Computed values

the aqueous cleavage of the Si-O bond of Si(OH)F2-OSiH3 (a cluster model of SiO2) by H2F3⁻, 3 further explicit waters, etchant at 1 mol/L, associative path by LC-ωPBE-D3(BJ)/SMD//B3LYP-D4 (remark: this method missed its lab check) -> ΔG(INT1, adduct) at 25 °C relative to separated reactants 3.4 kJ/mol
ZB GaAs, gallium antisite on the arsenic site next to sulfur substituting for arsenic, charge state +1, S = 1, approximately Cs symmetry by r²SCAN on HSE06 geometries (remark: the ground state is unsure) -> N↑ − N↓ summed over all As atoms 0.84 electrons, N↑ − N↓ summed over all Ga atoms 1.15 electrons, N↑ − N↓ summed over all S atoms 0.00 electrons
a-InGaZnO4 (6.9 OH/nm²), band of the O-H stretch of OH bonded to Ga and In (one mode per cell) at the reacting site after the step O-HfCl3* + H2O → O-HfCl2(OH)* + HCl (earlier: HfCl4 binds at O-H and loses Cl as HCl), cell covering 1.2 square nanometres by r²SCAN+rVV10 (remark: such values missed their lab check in r2SCAN+rVV10; one small patch, and a learned potential made the glass; other bonds also changed, which the equation doesn't show; the product may have lower forms) -> wave number (harmonic) 3736 1/cm, 0→1 transition wavenumber (Morse oscillator estimate) 3547 1/cm, harmonic frequency of the deuterated isotopologue (D replacing H) 2720 1/cm
RhAl (space group Pm-3m), vacancy-mediated lithium diffusion, replacing aluminum, with an aluminum-site vacancy as its partner by optB86b-vdW on r²SCAN geometries (remark: not checked against measurements; activation energies built on it missed their lab check) -> activation energy for migration in three dimensions 2.07 eV, highest saddle-point energy for solute jumps, relative to the most stable solute–vacancy pair 1.68 eV
wurtzite AlN (space group P63mc), Y on Al's site next to a vacancy of Al, charge -1, spin 1, about Cs symmetry by r²SCAN on HSE06 geometries -> N↑ − N↓ summed over all Al atoms 0.01 electrons, N↑ − N↓ summed over all N atoms 1.99 electrons, N↑ − N↓ summed over all Y atoms 0.01 electrons
the gas-phase ligand exchange Ru(Me-amd)2(CO)2 + BCl3 → Ru(Me-amd)Cl(CO)2 + BCl2N(C(CH3)(NCH3))(CH3), Me-amd: N,N'-dimethylacetamidinate by r²SCAN-D4//ωB97X-D3(BJ) (ωB97X-V for some structures) (remark: not checked against measurements) -> ΔH_rxn at 298 K -24.4 kJ/mol
α-cristobalite SiO2(101) with 4.9 single silanols per nm², reaction O-SiCl3* + H2O + pyridine → O-SiCl2(OH)* + pyridine·HCl (co-reactant's ligand exchange; following O-H* + SiCl4 → O-SiCl3* + HCl; the grafted Si is bonded to one O of the surface), 1.63 nm² cell by r²SCAN+rVV10 -> slab HOMO energy vs. vacuum before reaction -8.24 eV, lowest unoccupied energy level of the starting slab with respect to vacuum -1.61 eV, position of the slab's highest filled level on the vacuum scale following the reaction and release of any volatile product -7.78 eV, lowest unoccupied orbital energy of the slab on the vacuum scale after the step, once any gaseous product has left -1.25 eV
Hf0.75Zr0.25O2:Al (Pca2₁, 6.25% cation-site substitution, 1.56% of O sites vacant for charge balance), 0 GPa, Hf23Zr7Al2O63 quasirandom supercell, single configuration by HSE06 on r²SCAN+rVV10 geometries (remark: not checked against measurements) -> calculated Eg (counting any defect levels) 5.25 eV
LaCl3(10-10), ligand transfer Cl* + Hacac → acac* + HCl, which hands acac to a top La atom (originally bonded to 8 Cl), 1.96 nm² cell by ωB97M-V//r²SCAN+rVV10 (remark: r2SCAN+rVV10 missed its lab check on barriers; a lower path may exist) -> E(TS) − E(adsorbed state) 0.98 eV, TS energy relative to separated reactants -0.50 eV, reverse activation energy from the adsorbed products 0.06 eV, overall barrier including desorption (largest rise from any state to a later one) 1.19 eV
gaseous InCl2(SMe), name: dichloro(methanethiolato)indium by G0W0@ωB97X-D3(BJ)//ωB97X-D3(BJ) (remark: not checked against measurements) -> electron binding energy of occupied level 8, numbered downward from the highest with degenerate levels taken together 15.6 eV, electron binding energy of occupied level 9, numbered downward from the highest with degenerate levels taken together 20.6 eV, electron binding energy of occupied level 10, numbered downward from the highest with degenerate levels taken together 24.2 eV, electron binding energy of occupied level 11, numbered downward from the highest with degenerate levels taken together 24.7 eV, electron binding energy of occupied level 12, numbered downward from the highest with degenerate levels taken together 25.9 eV, electron binding energy of occupied level 13, numbered downward from the highest with degenerate levels taken together 25.9 eV
germanium (100) surface in the 2×1 reconstruction with one bromine atom at each end of every dimer, etch step (*Ge)2(*GeBr)GeBr + H2O(g) → (*Ge)2(*GeBr)Ge(OH) + HBr(g) (H2O replacing Br), computational cell spanning 1.28 nm² in the surface plane by r²SCAN+rVV10 (remark: this method missed its lab check on barriers) -> E_act (adsorbed reactants → TS) 1.15 eV, barrier height relative to the separated reactants 0.64 eV, reverse activation energy relative to the adsorbed products 0.22 eV, overall energy barrier (largest increase from any state to a subsequent one, including desorption) 1.21 eV
cyclo[C(CH3)(O)CHCCCH](ads) on Rh(100) by rev-vdW-DF2 -> shortest interfacial O–Rh bond, adsorbate O to surface Rh 2.13 Å, shortest interfacial C–Rh bond, adsorbate C to surface Rh 2.03 Å, longest carbon-carbon bond length in the adsorbate 1.55 Å, intra-adsorbate C–O bond length 1.49 Å
RhSi (space group Pnma), V_Rh–Ar complex, Ar coordinated by 3 Rh and 5 Si, host Si displaced from the lattice sites by PBEsol on rescaled r²SCAN geometries (remark: not checked against measurements; the small cell strains the interstitial, raising its energy) -> binding energy of interstitial argon to the vacancy excluding ZPE (positive for attraction) 3.60 eV, trapping energy of interstitial argon at the vacancy (positive if trapping is favourable, including r2SCAN zero-point energy) 3.61 eV
NH2/NH-terminated β-Si3N4(0001) (6.0 NH2 nm⁻², 6.0 NH nm⁻²), band of the wag of H bonded to two B (mixed with the twist of BH2 bonded to B and N; wag of BH2 bonded to B and N; one mode per cell) at the reacting site after the step N-H* + B2H6 → N-B2H5* + H2, cell covering 1.5 square nanometres by DFT-PBEsol (remark: not checked against measurements; the product may have lower forms; rough, from few k-points) -> total in-plane IR intensity per cell (both components added) 7.5 km/mol
bare Ti(0001), C atom (in C6H12NSi2; bonded to 3 H and Si; C-Si 1.87 Å; one of 2 alike) of reacted SiMe3(NHSiMe3) (split into C6H12NSi2 (on Ti) and 7 × H (on Ti)), coverage 0.84 per nm² by PBEsol ΔSCF on r²SCAN+rVV10 geometries (remark: not checked against measurements; other products may be lower; the hole is probably overscreened in this small cell; a charge-transfer final state, so the main line may lie higher) -> core-level C 1s binding-energy shift (relative to C bonded to 3 H and Si in gaseous SiMe3(NHSiMe3), after adding the adsorbate-free surface's work function) -0.71 eV
gas-phase ligand exchange Ni(acac)2 + AlH(CH3)2 → NiH(acac) + Al(acac)(CH3)2, acac: acetylacetonate by ωB97X-D3(BJ) (remark: a ground state's spin is unsure) -> Ni–O bond distance (reacting bond, first reactant) 1.93 Å, MBO of the reacting Ni–O bond in reactant 1 1.03, Ni Hirshfeld charge (first reactant) 0.42 e
wurtzite-type ZnO containing Y at 4.17% of cation sites and charge-balancing cation vacancies at 2.08% of cation sites, stress-free, single Zn45Y2O48 special quasirandom structure, lowest-barrier path found without constraints for polarization reversal in 48 formula units by r²SCAN+rVV10 (remark: not checked against measurements) -> ferroelectric switching barrier 55.7 meV per formula unit
reaction Ti(N(CH3)2)2Cl2(g) + 2 SiH3N(CH3)2(g) → TiSi2(s) + 4 CH3NCH2(g) + 4 H2(g) + 2 HCl(g) by ωB97M(2) with measured sublimation enthalpies and rev-vdW-DF2's formation energy of the solid (remark: the same calculation in ωB97M-V missed its lab check) -> ΔH(298 K) of reaction 6.26 eV
In-Ga-Zn oxide (amorphous, 1:4:1 metal atomic ratio), In atom (bonded to 6 O; 2.58 Å from the defect) at an O vacancy holding two H (charge +2; as one H on metal and a hydroxyl; the missing O was bonded to 3 Ga; nearest metals Ga at 1.5 Å, Zn at 2.9 Å, Ga at 3.0 Å, Ga at 3.0 Å and Ga at 3.0 Å) by DFT (r2SCAN) (remark: not checked against measurements; a learned potential made the glass; includes a lasting rearrangement of the glass; without the cell's charged background, about 0.2 eV higher per unit of positive charge; with the core hole its sign may differ) -> initial-state In 1s binding energy relative to the average for indium in the defect-free film -0.26 eV, defect-induced initial-state shift in the In 1s binding energy of the same atom -0.05 eV
reaction Ti(CH3)2Cp2* → Ti(CH3)Cp2* + CH3* on Si/Ti-terminated Ti5Si3(0001) by rev-vdW-DF2 (remark: this method puts whole depositions too far uphill; the program warned about an electronic state; an adsorbate's ring lies on the surface, and has nearly left its metal) -> ΔE_rxn (species adsorbed separately) -3.15 eV
C on O's site with added H near the interface of amorphous HfO2 on amorphous InGaZnO4, 6.1 Å into the amorphous InGaZnO4 from interface 1 by HISS (remark: one site in one model; one charge is only metastable; the glass itself may hold the carrier; the passivant doesn't stay bonded at the defect; includes a wider rearrangement of the stack; an unsure charge correction; its depth differs with its charge; the same calculation in HSE06 missed its lab check) -> (+7/+5) charge transition level above the VBM of amorphous InGaZnO4 4.35 eV
single fluorine atom on a pristine suspended single-layer 1H-MoS2 membrane by r²SCAN+rVV10 (remark: r2SCAN+rVV10 missed the one such barrier measured; bonds of the sheet break open; the atom probably desorbs more easily than it passes) -> Ea for sheet penetration from the landing site 3.13 eV
octafluorocyclobutane adsorbed on bare wurtzite ZnO(10-10), coverage 0.75 per nm², intact by r²SCAN+rVV10 -> surface preparation energy (distortion to the adsorption geometry) 0.01 eV, adsorbate distortion energy 0.02 eV, interaction energy of the strained adsorbate and surface in the distortion/interaction analysis -0.62 eV, adsorption energy contribution from nonlocal vdW correlation -0.33 eV
RuSi (space group Pm-3m), freestanding (111) thin film (t = 1.77 nm), 21 atomic layers, Si-terminated on both sides, T = 300 K, transport along [1-21] by PBEsol on rescaled r²SCAN geometries (remark: not checked against measurements) -> G_ball/W 11.2 G₀/nm, ballistic electrical conductance divided by cross-section area 0.491 ×10¹⁵ S/m², ballistic conductance per unit area relative to bulk 1.08, bulk-normalized conductivity (CRTA, same τ as bulk) 0.822
Mo (space group Im-3m), Cu-F complex (substitutional Cu and off-center substitutional F on two Mo sites), separated by 3.72 Å, their lattice sites by 4.46 Å, 3 host atoms adjacent to both, 5 Mo around F, 108-site supercell by PBEsol on rescaled r²SCAN geometries (remark: the same calculation in r2SCAN missed its lab check on indium's pairs in Cu and Ag; may include binding to the vacancy beside F; the interaction reaches far, so further shells and periodic images may matter) -> binding energy (positive for attraction) 0.082 eV
AlCl3* → AlCl2* + Cl* over Al-terminated Al3Ti(110) in the presence of 3.6 CH3CH(CH3)O per nm², 1.4 nm² of surface per periodic cell by harmonic transition-state theory on optB88-vdW//rev-vdW-DF2 (remark: the same calculation in rev-vdW-DF2 missed its lab check on clean surfaces' barriers; the layer rearranges into a higher form than its reference, and a lower one may exist; no saddle was found on the path; may be too fast, as any rise to the separated fragments isn't counted) -> base-10 logarithm of the reaction probability per incident gas molecule at 300 °C, if not blocked by the layer 0.0
C (space group Fd-3m), Mg on C's site, neutral, 2 unpaired electrons, 1e20 defects/cm³ by r²SCAN + T-matrix and Boltzmann transport (remark: this method missed its lab check; leaves out scattering by the defect's spin or reorientation; rough, as its spin state depends on the k-points; rough, as a distortion around the defect is nearly unstable; sensitive to a small gap between the defect's levels) -> average phonon-defect scattering rate at 4 THz due to the mass difference only 0.047 ns⁻¹, average phonon-defect scattering rate at 6 THz due to the mass difference only 0.27 ns⁻¹, average phonon-defect scattering rate at 8 THz due to the mass difference only 1.0 ns⁻¹, average phonon-defect scattering rate at 12 THz due to the mass difference only 10 ns⁻¹, average phonon-defect scattering rate at 16 THz due to the mass difference only 64 ns⁻¹, average phonon-defect scattering rate at 24 THz due to the mass difference only 49 ns⁻¹
H_i in a-In-Ga-Mg-O (In:Ga:Mg = 1:1:1) by DFT (r2SCAN) (remark: a learned potential made the glass; not checked against measurements; some of its traps are shallow in r2SCAN, and may ionise in a larger cell) -> between-site standard deviation of EOH − E_hydride (charge state -1, OH adjacent to two trapped electrons) 0.38 eV
the gas-phase protolysis WH(CH3)5 + H2 → WH2(CH3)4 + CH4 by r²SCAN-D4//ωB97X-D3(BJ) (remark: the same calculation in ωB97M-V missed its lab check on transition metals' reaction enthalpies) -> ΔH_rxn at 298 K -63.4 kJ/mol
non-crystalline Ga-Zn oxide of metal composition Ga:Zn = 2:1, O atom (bonded to 2 Ga and 1 Zn; 2.94 Å from the defect) at an O vacancy (charge 0; the missing O was bonded to 2 Ga and 1 Zn; nearest metals Ga at 1.5 Å, Ga at 1.6 Å, Zn at 2.4 Å, Zn at 3.1 Å and Ga at 3.2 Å) by DFT (r2SCAN) (remark: such values missed their lab check; a learned potential made the glass) -> C_Q(¹⁷O) 4.61 MHz, EFG tensor asymmetry 0.45
hydroxylated monoclinic ZrO2(001), with 7.5 bridging OH per nm², reaction O-Ti(NMe2)3* + H2O → O-Ti(NMe2)2(OH)* + HNMe2 (co-reactant's ligand exchange; following O-H* + Ti(NMe2)4 → O-Ti(NMe2)3* + HNMe2; the grafted Ti is bonded to two O and one OH of the surface), 1.07 nm² cell by r²SCAN+rVV10 (remark: not checked against measurements) -> reactant adsorption energy (negative if bound) -0.91 eV, ΔE_rxn (separated reactants → separated products) -0.58 eV, reaction energy from separated reactants to separated products at the most favorable site found -0.86 eV, energy of the adsorbed products relative to the separated reactants, prior to desorption -1.61 eV, desorption energy of the gas-phase product 1.04 eV
the reaction NiCp2* + O* → Ni(Cp)* + cyclo[CH(O)CHCHCHCH]* on Ni(111) by rev-vdW-DF2 (remark: this method missed its lab check; the program warned about an electronic state; the path may rise further; a lower path, on which other bonds change too, may exist; only an estimate, as no saddle converged) -> activation barrier with respect to the separately adsorbed reactants 0.30 eV